First-principles data

compound  space group  functional  total magnetic moment per atom [μ_B/atom]
TiRhCoAl  Pmmm  LAK  0.2